DFT results

Formula	Symmetry	System	Method	Result
zinc-blende SiGe	F-43m	+0.75% uniaxial strain along [110]	MS2	energy relative to the unstrained cell 0.753 meV/atom; uniaxial stress, positive in tension 1.185 GPa
PtSn2S4Se2	#12	(100)-plane biaxial strain: -0.5%	PET-OMat-S+D3(BJ) (machine-learned potential)	energy relative to the unstrained cell 0.236 meV/atom; mean in-plane stress, positive in tension -0.345 GPa